According to r²SCAN+rVV10, the etch step (*Si)2(*SiH)SiF + HF(g) + HF(g) → (*Si)2SiF2 + *SiH2 + HF(g) (HF breaking the Si-Si dimer bond, with a second HF as the proton's relay) on Si(100)-(2×1):H with one H on each dimer atom (1.18 nm^2 surface supercell) (remark: not checked against measurements; other bonds change too; the product probably lies well above its usual form) has a reaction energy at infinite separation of both reactants and products of 0.37 eV. According to PBEsol ΔSCF on r²SCAN+rVV10 geometries, a surface O atom (bonded to Si, and to Hf of the adsorbate; 0.3 Å below the adsorbate-free surface's top heavy atom) beside the adsorbed product of the step O-Hf(NEtMe)3* → O-Hf(NEtMe)(NMeCHMe)* + HNEtMe (earlier: Hf(NEtMe)4 binds at O-H and loses NEtMe as HNEtMe) on α-cristobalite SiO₂(101) with 4.9 Q³ silanols/nm² (coverage = 0.61/nm2) (remark: its lab check passed, but had no case like this; the product may have lower forms) has a binding energy Eb of the oxygen 1s level with respect to the vacuum level of the surface without adsorbates (calibrated to one measured line) of 536.34 eV and an O 1s core-level shift with respect to the substrate line of -1.60 eV. At the LAK on r²SCAN geometries level, an O atom (bonded to 2 In and 1 Ga; 3.41 Å from the defect) at interstitial H (charge +1; as a hydroxyl; nearest metals Zn at 2.3 Å, In at 2.6 Å, In at 2.7 Å, In at 2.9 Å and In at 2.9 Å) in amorphous multicomponent oxide with In, Ga and Zn cations in a mole ratio of 2:1:1 (remark: such values missed their lab check; a learned potential made the glass) shows a ¹⁷O QCC (C_Q) of 4.72 MHz. According to transition-state theory on optB88-vdW//r²SCAN+rVV10, the reaction [C6H5N]H* + Mo(NtBu)2(NMe2)2 → [C6H5N]Mo(NtBu)2(NMe2)* + HNMe2 (Mo(NtBu)2(NMe2)2 = bis(tert-butylimido)bis(dimethylamido)molybdenum) at a full inhibitor layer of aniline (bound by aniline → C6H6N* + ½ H2; 4.5 per nm²), less one molecule per cell, on clean TiN(100) surface (lateral cell area 1.78 nm², under 10 Pa of gas) (remark: not checked against measurements; an unconfirmed saddle; with estimated vibrations) has an Arrhenius Ea of the reaction from the adsorbed state at 250 °C of 1.42 eV, a log10 of the surface reaction rate constant relative to the adsorbed state, k in s⁻¹, T = 250 °C of -5.1 and a decadic logarithm of the reaction probability per incident molecule at 250 °C of -19.8. According to B2GP-PLYP-D3(BJ)//ωB97X-D3(BJ), the gas-phase ion-pair formation e⁻ + nBuNH2 → CH3CH2CH2CH2NH⁺ (rearranged) + H⁻ + e⁻ (parent molecule: butylamine) (remark: not checked against measurements) has a thermochemical threshold Eth(0 K) of 8.75 eV. At the ωB97M-V without VV10//ωB97X-D3(BJ) level, gaseous FeCl2 (name: iron dichloride) (remark: not checked against measurements) shows a rotationally averaged electronic polarisability in the static limit of 8.04 Å3. According to r²SCAN-D4//ωB97X-D3(BJ), the gas-phase dipolar dissociation e⁻ + GeH₂(CO) → GeH₂⁻ + CO⁺ + e⁻ (remark: not checked against measurements) has a thermochemical threshold Eth(0 K) of 13.59 eV. At the BEEF-vdW on rev-vdW-DF2 geometries level, an ordered monolayer of the phosphonic acid C4H11O3P (R-PO(OH)2 → RPO3H* + ½ H2, R = butyl) on clean Cu(111) (remark: not checked against measurements; a small difference, which magnifies errors) shows a reaction energy per additional molecule as coverage goes from 3.64 to 4.55 nm⁻² (negative if favourable) of -1.6 eV and a reaction energy per additional molecule as coverage goes from 4.55 to 5.21 nm⁻² (negative if favourable) of 0.6 eV. According to ωB97X-D3(BJ), gaseous W(NH2O)(OH)Cl2 has a magnitude of the dipole moment of 5.26 D. At the harmonic transition-state theory on RPBE//rev-vdW-DF2 level, the reaction CH₃C(CH)CH₃(a) → CH₃C(C)CH₃(a) + H(a) on Al-terminated γ-TiAl(110) shows a base-10 logarithm of the forward reaction rate constant in s⁻¹ at 200 °C of 10.2, a base-10 logarithm of the forward reaction rate constant in s⁻¹ at 300 °C of 10.9, a base-10 logarithm of the forward reaction rate constant in s⁻¹ at 400 °C of 11.3 and a log10(k_rev/s⁻¹) at 300 °C, per site at unit coverages of 6.1. According to HSE06+rVV10 on r²SCAN+rVV10 geometries, single In atom on freestanding monolayer 1H-WSe₂ with one W and three adjacent Se atoms removed from the upper face (remark: the same calculation in r2SCAN+rVV10 missed its lab check) has an E_bind at the most favourable binding site, free-atom reference, positive when bound of 2.90 eV, an energy of the transition state for crossing the sheet, with the free atom as zero of -2.33 eV, a relative energy of the deepest site (zero: adatom on pristine sheet) of -2.02 eV and an energy change from an adatom on the pristine sheet to the transition state for crossing the sheet of -1.45 eV. At the r²SCAN+rVV10//rev-vdW-DF2 level, the loss of one Cl atom from adsorbed AlCl₂F to the Al/Rh-terminated RhAl(110) surface, leaving AlClF* and Cl* (remark: the same calculation in rev-vdW-DF2 missed its lab check; the saddle has no imaginary mode on a rigid slab) shows an intrinsic activation energy of the surface step, from the adsorbed reactant of 0.10 eV and a transition-state level on the energy profile, with the gas-phase reactant as zero of -2.20 eV. According to DFT (r2SCAN), an O atom (bonded to 1 In and 3 Zn at 1.98 to 2.15 Å) in amorphous InGaZnO4 of low density (4.75 g/cm³) (defect-free, quenched sample 7) (remark: such values missed their lab check; a learned potential made the glass; the sign means little, as η is near 1) has a ¹⁷O QCC (C_Q) of -2.95 MHz and an electric-field-gradient (EFG) asymmetry η of 0.95. At the r²SCAN with semicore states level, a Ga atom (bonded to 4 O at 1.85 to 1.91 Å) in amorphous In-Ga-Zn oxide (In:Ga:Zn = 4:1:1) (defect-free, quenched sample 2) (remark: such values missed their lab check; a learned potential made the glass) shows a ⁷¹Ga C_Q of 34.4 MHz. At the ωB97X-D3(BJ) level, gaseous WO2(NMe2)2 (name: bis(dimethylamido)dioxotungsten) shows a center–ligand internuclear distance R(W–O) of 1.715 Å, a center–ligand internuclear distance R(W–N) of 1.940 Å, a bond angle ∠(N–W–N) of 110 °, a θ_N-W-O of 108 ° and a bond angle ∠(O–W–O) of 115 °. At the r²SCAN on r²SCAN+rVV10 geometries level, a C atom (bonded to 3 H and C) of intact adsorbed EtOH on Ru(0001), with a quarter layer of O in hcp hollows (2×2) (coverage 0.99 per nm²) (remark: the hole is probably overscreened in this small cell) shows an atoms-in-molecules (AIM) charge on C with the core vacancy present and its charge counted of -1.12 e and a core-hole-induced increase in the adsorbate's Bader electron count (overestimates CT) of 0.23. At the HSE06 on r²SCAN geometries level, an O atom (bonded to 4 In; 2.59 Å from the defect) at an O vacancy (charge +2; the missing O was bonded to 4 In; nearest metals In at 2.5 Å, In at 2.6 Å, In at 2.6 Å, In at 2.8 Å and In at 3.3 Å) in amorphous In₂O₃ (a-In₂O₃) (remark: such values missed their lab check; a learned potential made the glass) shows a ¹⁷O QCC (C_Q) of 2.70 MHz. According to HSE06 on r²SCAN geometries, an O atom (bonded to 2 Ga and 1 Zn; 2.97 Å from the defect) at an O vacancy (charge 0; the missing O was bonded to 3 Ga; nearest metals Ga at 1.4 Å, Ga at 1.7 Å, Ga at 1.9 Å, Zn at 3.5 Å and Zn at 3.5 Å) in amorphous multicomponent oxide with In, Ga and Zn cations in a mole ratio of 1:3:2 (remark: such values missed their lab check; a learned potential made the glass) has a ¹⁷O QCC (C_Q) of 5.32 MHz. At the PBE0-D3(BJ)//ωB97X-D3(BJ) level, the ligand-exchange pathway from TaF₅ + SiCl₄ to TaClF₄ + SiCl₃F in the gas phase (remark: not checked against measurements) shows a 298 K activation enthalpy for the singlet channel measured from the separated-reactant asymptote of 56.4 kJ/mol. At the DFT (r2SCAN) level, an In atom (neighbours O at 2.04, 2.06, 2.09 and 2.23 Å; H at 1.87 Å; nearest metal Ga at 3.00 Å; 1.87 Å from the defect) at an O vacancy holding one H (charge +1; as H on metal; the missing O was bonded to 3 In; nearest metals In at 2.0 Å, In at 2.1 Å, In at 2.5 Å, Ga at 3.2 Å and In at 3.5 Å) in amorphous oxide of In and Ga in the atomic ratio 1:1 (remark: such values missed their lab check, which had only other elements; a learned potential made the glass) shows an indium-115 quadrupolar coupling C_Q of 250 MHz and an electric-field-gradient (EFG) asymmetry η of 0.21. According to CCSD(T)//ωB97X-D3(BJ), the reaction of Pt(CH₃)₂(CO)₂ with SiH₄ to form Pt(SiH₃)(CH₃)(CO)₂ and CH₄ in the gas phase (remark: not checked against measurements) has an enthalpy of reaction at 298 K of -83.8 kJ/mol. According to PBEsol on r²SCAN+rVV10 geometries, rutile TiO₂:Be (1 Be_Ti + 1 Be_i per 16 f.u.) (lowest-energy config. found, stress = 0, SG C2/m, ideal rutile axes a ≤ b) (remark: not checked against measurements; the rutile cell is partly reconstructed; the rutile cell can't hold a distortion that may lower it) has an average titanium Born charge along a of 5.83 e, an average Born effective charge of Ti along the b axis of 6.20 e, an average Born effective charge of Ti along the c axis of 7.09 e, an average beryllium Born charge along a of 2.28 e, an average Born effective charge of Be along the b axis of 1.82 e and an average Born effective charge of Be along the c axis of 2.53 e. According to r²SCAN+rVV10, substitutional defect Pb_Sn in an unsupported 1T-SnS₂ sheet one monolayer thick (remark: a lower bound, as the guest's own compounds aren't counted; not checked against measurements) has a ΔEf, neutral charge state, Sn-rich, Pb supplied by fcc Pb of 1.41 eV and a ΔEf, neutral charge state, S-rich, Pb supplied by fcc Pb of 0.03 eV. At the binary-encounter-Bethe (BEB) theory on Hartree-Fock orbitals with an ωB97M-V threshold level, gaseous BH2(OH) (name: hydroxyborane) (remark: not checked against measurements) shows a total electron-impact ionization cross section at 100 eV of 4.15 Å², a total electron-impact ionization cross section at 200 eV of 3.42 Å², a total electron-impact ionization cross section at 500 eV of 2.06 Å² and a total electron-impact ionization cross section at 1000 eV of 1.27 Å².